Computed values

| Crystal | Symmetry | Method | ħω_p (Drude) [eV] |
|---|---|---|---|
| Sr2AlIrO6 | Fm-3m | r²SCAN, from the optical spectrum | 2.14 |
| NbWO4F2 | P4/mmm | r²SCAN, from the optical spectrum | 3.51 |
| CaNd3Sc4Te8 | R3m | r²SCAN, from the optical spectrum | 1.84 |
| TaNb | Pm-3m | r²SCAN, from the optical spectrum | 8.99 |